First-principles data

carbon dangling bond back-bonded to three silicon atoms near the interface of SiO2 on the polar basal faces of 4H-SiC (model #2), 0.9 Å into the 4H-SiC from interface 2, the C face, (000-1), of 4H-SiC against SiO2 by DFT-HSE06 (remark: one site in one model) -> total spin moment in charge state -1 0.00 μB, C–Si bond length, the shortest bond of the C atom, in charge state -1 1.781 Å, Q(C) from IAO analysis, charge state -1 -1.19 e